When the gas-phase ion-pair formation e⁻ + InMe2(dmae) → InMe2⁻ + dmae⁺ (rearranged) + e⁻ (dmae: 2-dimethylaminoethoxo) is calculated with PBE0-D3(BJ)//ωB97X-D3(BJ) (remark: not checked against measurements), the 0 K thermochemical limit for the reaction is 7.66 eV.
When the reaction [C6H5N3]* + Mo(CO)6 → [C6H5N3]Mo(CO)5* + CO at a full inhibitor layer of benzotriazole (bound by benzotriazole → C6H5N3*; 2.0 per nm²) on pristine W(110) (lateral cell area: 1.48 nm²) is calculated with r²SCAN+rVV10, the transition-state Mo–N distance (reacting atoms) is 2.94 Å and the transition-state Mo–C distance (reacting atoms) is 2.81 Å.
When the reactant-side complex (gas-phase oxidative addition, RhCl(PF3) + HCl → RhHCl2(PF3)) (S = 1) is calculated with ωB97M-V//ωB97X-D3(BJ) (remark: not checked against measurements), the relative enthalpy ΔH at 298 K (isolated reactants taken as zero) is -44.6 kJ/mol.
When the (100) surface of Mo5Si3 in I4/mcm (outer planes as cut: Mo2/Si2/Mo2/Mo2Si2 at depths of 0.0/0.6/1.4/2.2 Å, axes: 9.7 × 9.7 × 4.9 Å) is calculated with RPBE//rev-vdW-DF2 (remark: not checked against measurements), the work function φ is 4.41 eV.
When the aqueous conversion of [Co(NH3)2(H2O)4]²⁺ (octahedral, quartet) to [Co(NH3)2(H2O)3]²⁺ (trigonal bipyramidal, quartet) (balanced by liquid water) is calculated with LC-ωPBE-D3(BJ)/SMD//B3LYP-D4 with no outer waters (remark: not checked against measurements), the ΔG° at 25 °C is 3.8 kJ/mol.
When the removal of one surface atom as CuF2(g) on initially bare Cu(110), after adsorbing 22.3 F per nm² (0.72 nm² cell) is calculated with rev-vdW-DF2//r²SCAN+rVV10 (remark: not checked against measurements; a rebuilt layer, which a real surface needn't reach; an upper bound), the lowest removal energy found among the sites, with any ligands supplied by the surface is 2.05 eV.
We ran HSE06 (partly with r²SCAN force constants) + T-matrix and Boltzmann transport on W_{i} in zinc blende GeSi in F-43m, no. 216 (ordered structure, neutral charge state, defect concentration 1×10²⁰ cm⁻³) (remark: the same calculation in r2SCAN missed its lab check; from a small supercell, whose images affect the defect strongly; the real, disordered material conducts heat much less well) and found that its phonon heat conductivity at a temperature of 200 K is 46.5 W/m-K, its phonon heat conductivity at a temperature of 400 K is 28.4 W/m-K and its phonon heat conductivity at a temperature of 600 K is 22.1 W/m-K.
When an individual Ni adatom on a bare (100)-oriented cubic TaN substrate with structural distortion (without surface reaction) is calculated with DFT (PBEsol) (remark: the same calculation in r2SCAN+rVV10 missed its lab check; a soft, vacancy-free slab, unlike the real crystal), the −E_ads, relative to the free atom (positive for stable adsorption) is 3.96 eV.
When the reactant complex of the gas-phase reaction MoH2Cp2 + Si(OH)(OSiH3)3 → MoH(OSi(OSiH3)3)Cp2 + H2 (singlet; second reactant: a molecular model of a lone silanol; surface modeled: silica) is calculated with PBE0-D3(BJ)//ωB97X-D3(BJ) (remark: not checked against measurements), the relative enthalpy ΔH at 298 K (isolated reactants taken as zero) is -51.2 kJ/mol.
We ran r²SCAN+rVV10//rev-vdW-DF2 on BH2OC(CH3)(CHC(CH3)(O))* → acac* + BH2* on Mo(111) (acac: acetylacetonate) (remark: not checked against measurements) and found that its energy change of the surface reaction, each species adsorbed on its own is -0.87 eV.
When the gas-phase ion-pair formation e⁻ + SiMe(NMe2)3 → Si(NMe2)3⁺ + CH3⁻ + e⁻ is calculated with B2GP-PLYP-D3(BJ)//ωB97X-D3(BJ) (remark: not checked against measurements), the 0 K thermochemical limit for the reaction is 8.71 eV.
We ran LAK ΔSCF on r²SCAN geometries on an In atom (with a share of the trapped electrons; neighbours O at 2.12, 2.14, 2.15 and 2.21 Å; nearest metal In at 2.90 Å; 1.83 Å from the defect) at an O vacancy (charge 0; the missing O was bonded to 2 In and 1 Ga; nearest metals In at 1.7 Å, In at 1.8 Å, Ga at 2.2 Å, In at 3.6 Å and Zn at 3.8 Å) in amorphous In-Ga-Zn-O (In:Ga:Zn = 10:1:1) (remark: not checked against measurements; a learned potential made the glass; it may ionize in a larger cell) and found that its In 3d chemical shift in binding energy, referenced to the average of all In sites in the defect-free film is -0.45 eV.
When the reaction O-H* + MoO2Cl2 → O-MoO2Cl* + HCl at a full inhibitor layer of bis(dimethylamino)dimethylsilane (bound by SiMe2(NMe2)2 + H* → SiC4H12N* + C2H7N; 2.0 per nm²) on β-Si3N4(0001) with 6.0 OH and 6.0 NH per nm² (1.50 nm² cell, gas at 10 Pa) is calculated with transition-state theory on optB88-vdW//r²SCAN+rVV10 (remark: not checked against measurements; an unconfirmed saddle; the slab has a lower form; with estimated vibrations), the Arrhenius activation energy E_a with the adsorbed state as initial state, T = 400 °C is 1.72 eV, the decadic logarithm of the rate coefficient in s⁻¹ for reaction out of the adsorbed state at 400 °C is 0.4, the lg(k_rev/s⁻¹), T = 400 °C is 7.2 and the decadic logarithm of the reaction probability per incident molecule at 400 °C is -13.3.
When dissociative electron capture by gaseous TaF5(C2H4) to give TaF4(C2H4) + F⁻ is calculated with B2GP-PLYP-D3(BJ)//ωB97X-D3(BJ) (remark: not checked against measurements), the 0 K thermochemical limit for the reaction is 2.37 eV.
We ran LAK with a full core hole on r²SCAN geometries on an O atom (neighbours Zn at 2.06 Å (which has 4 O), In at 2.08 Å (5 O), In at 2.16 Å (6 O), In at 2.41 Å (6 O)) in amorphous InGaZnO4 (defect-free, quenched sample 1, 1 eV broadening, energy scale calibrated to ZnO's measured peak) (remark: such values missed their lab check; a learned potential made the glass) and found that its E_onset (O K-edge, σ = 0.25 Mb) is 531.44 eV, its centroid energy of the O K-edge absorption spectrum between 528 and 548 eV is 538.14 eV, its O K-edge XAS peak position (1st of 2 peaks) is 533.2 eV and its position of the 2nd of 2 oxygen K-edge absorption peaks is 538.7 eV.
We ran non-spin-polarized r²SCAN+rVV10//rev-vdW-DF2 in VASP on the reaction cod* → cyclo[CH2CH2CHCHCH2CHCHCH]* + H* on θ-CuAl2(001) (cod: 1,5-cyclooctadiene) (remark: the same calculation in rev-vdW-DF2 missed its lab check; these minima needn't be the lowest) and found that its forward activation energy from the local minimum immediately preceding the transition state is 0.824 eV and its barrier of the reverse reaction from the nearest minimum on the product side of the transition state is 0.297 eV.
When BHCl* dissociation to BH* + Cl* at the (0001) surface of ruthenium is calculated with r²SCAN+rVV10//rev-vdW-DF2 (remark: the same calculation in rev-vdW-DF2 missed its lab check), the E_a from the adsorbed reactant is 0.38 eV.
We ran ωB97M-V//ωB97X-D3(BJ) on gaseous HfCl3⁻ (anion of: hafnium trichloride) and found that its multiplicity of the electronic ground state is 1.
We ran HSE06-D3(BJ)//r²SCAN+rVV10 on the reaction O-H* + Mo(C6H6)2 → O-Mo(C6H6)(C6H6·H)* at a full inhibitor layer of acetic acid (bound by AcOH + OH* → C2H3O2* + H2O; 3.4 per nm²) on amorphous SiO2 with 4.1 OH/nm² (lateral cell area: 1.45 nm²) (remark: not checked against measurements; a structure isn't fully relaxed; one patch of a glass that a learned potential made; the slab has a lower form) and found that its E_TS − E(separated reactants) is 2.22 eV, its ΔE_TS, inhibited minus uninhibited surface, each at its best site is 2.07 eV and its energy change of reaction from isolated reactants to adsorbed products is 1.45 eV.
We ran PBEsol + SOC + Landauer transport on the W2N (fcc metal with ordered N in half of its octahedral holes)(001) / fcc Cu(111) junction (written bottom/top, 3:10 surface unit cells matched, mismatch strain up to 1.1%, each crystal twisted by 14° from the previous one (close-packed rows)) (remark: the same calculation in r2SCAN missed its lab check on sharp joins of pure metals; an idealized interface; may not be converged) and found that its area-normalized resistance is 2.97 fΩ m², its average electron reflection probability R from the lower W2N side is 66.0 %, its average electron reflection coefficient, incident from the top Cu is 78.2 % and its Landauer conductance per unit area is 0.2429 ×10¹⁵ S/m².
When the sublimation Ga2(dmae)2Cl4(s) → Ga2(dmae)2Cl4(g) (crystalline molecular solid, P21/c symmetry, primitive-cell Z = 2) is calculated with rev-vdW-DF2 (remark: this method missed its lab check on differences between like compounds; this functional's sublimation energies depend on the pseudopotentials), the electronic sublimation energy (no vibrational corrections) is 148.3 kJ/mol, the ΔH_subl at T = 298 K is 143.1 kJ/mol, the energy cost of breaking up the lattice into free molecules without geometry relaxation is 170.4 kJ/mol and the negative of the monomer deformation energy in the crystal (−E_def) is -22.1 kJ/mol.
When a freestanding (110)-oriented ZrO2 thin film 8 cation layers thick, cut from the ferroelectric orthorhombic Pca2_1 phase (c-axis polarization, 1 HF added to each side of the slab, in-plane cell area 37 Å²) is calculated with one-shot HSE06 on r²SCAN+rVV10 orbitals and geometries (remark: not checked against measurements; sensitive to the arrangement of H; the k-mesh can miss a band edge), the mean electron affinity χ of the two faces, referenced to the bulk conduction band minimum is 2.67 eV.
When the gas-phase dissociative ionization e⁻ + InHMe2 → InMe2⁺ + H + 2 e⁻ is calculated with B2GP-PLYP-D3(BJ)//ωB97X-D3(BJ) (remark: not checked against measurements), the 0 K thermochemical limit for the reaction is 8.70 eV.
We ran TASK on V_O near the interfaces of a Hf0.5Zr0.5O2/SiO2 bilayer on Si(001) (0.1 Å into the amorphous Hf0.5Zr0.5O2 from interface 3, the second interface of SiO2 with Hf0.5Zr0.5O2, at a site bonded to 1 Si + 1 Zr) (remark: one site in one model; one charge is only metastable; the same calculation in HSE06 missed its lab check) and found that its thermodynamic transition level ε(+1/0) relative to the Si valence band maximum is -1.09 eV.
We ran transition-state theory on r²SCAN+rVV10 on a single Si adatom on bare Si(100), with buckled dimers (p(2×2)) (remark: this method missed its lab check on barriers; the search for paths was incomplete; a saddle lies slightly off the traced path; probably depends on the cell's size) and found that its single-path hopping rate in the second most favourable direction at 25 °C is 3.5e-08 s⁻¹, its single-path hopping rate in the second most favourable direction at 100 °C is 0.00051 s⁻¹, its single-path hopping rate in the second most favourable direction at 250 °C is 29 s⁻¹ and its single-path hopping rate in the second most favourable direction at 400 °C is 12000 s⁻¹.
When the reaction SiH3CH3(g) → SiH2CH3* + H* (dissociative adsorption) at the two atoms of one dimer (bare Si and bare Si) on clean Si(001)-2×1, with one As atom in the nearest like top site that isn't bonded to the site (2.36 nm² cell) is calculated with RPBE//r²SCAN+rVV10 (remark: r2SCAN+rVV10 missed its lab check on barriers), the activation energy from the adsorbed state is 0.33 eV, the saddle-point energy relative to the separated reactants is 0.30 eV and the reverse activation energy is 2.03 eV.
When Sr_{Ga} in gallium(III) nitride (q = -1, defect density 1×10²⁰ cm⁻³, without phonon-carrier scattering, orientational average) is calculated with r²SCAN + T-matrix and Boltzmann transport (remark: this method missed its lab check on dopants that give free carriers; the defect's scattering is probably a little low), the κ_lat at 300 K with the defect modeled as a pure force-constant perturbation is 104 W/m-K.
We ran collision-limit rate theory on r²SCAN-D4//ωB97X-D3(BJ) on the gas-phase protolysis RhCl(CO)2 + CH3OH → Rh(CH3O)(CO)2 + HCl (remark: the same calculation in ωB97M-V missed its lab check on rates; no saddle was found, and the real rate may be far lower) and found that its log10 of the upper-bound bimolecular rate constant in cm³/(molecule·s) at 100 °C (high-pressure limit) is -19.0, its log10 of the upper-bound bimolecular rate constant in cm³/(molecule·s) at 200 °C (high-pressure limit) is -17.0, its log10 of the upper-bound bimolecular rate constant in cm³/(molecule·s) at 300 °C (high-pressure limit) is -15.8 and its log10 of the upper-bound bimolecular rate constant in cm³/(molecule·s) at 400 °C (high-pressure limit) is -14.9.
When MgZn2-type LuOs2 is calculated with DFT (PBEsol) (remark: not checked against measurements), the ballistic-limit conductance per cross-sectional area, current crossing the (0001) plane is 0.960 ×10¹⁵ S/m², the ballistic-limit conductance per cross-sectional area, current crossing the (10-10) plane is 0.533 ×10¹⁵ S/m², the ballistic-limit conductance per cross-sectional area, current crossing the (11-20) plane is 0.543 ×10¹⁵ S/m², the ballistic-limit conductance per cross-sectional area, current crossing the (10-11) plane is 0.710 ×10¹⁵ S/m² and the orientation-averaged ballistic conductance per unit area is 0.736 ×10¹⁵ S/m².
When gaseous Cu(OMe)2⁺ (triplet, cation of: dimethoxocopper) is calculated with ωB97X-D3(BJ) (remark: a ground state's spin is unsure), the distance from the copper centre to a ligand oxygen atom is 1.823 Å and the angle between two Cu–O bonds is 178 °.
We ran RPBE-D3//r²SCAN+rVV10 on EtOH adsorbed on hydroxylated anatase TiO2(001), with 4.7 terminal OH per nm² (undissociated, 0.78 molecules/nm²) (remark: not checked against measurements; the real surface's reconstruction is left out) and found that its binding energy to the surface (negative if bound) is -0.62 eV.
We ran CCSD(T)//ωB97X-D3(BJ) on the gas-phase dissociative ionization e⁻ + AlClI → AlCl + I⁺ + 2 e⁻ (remark: not checked against measurements) and found that its 0 K thermochemical limit for the reaction is 11.74 eV.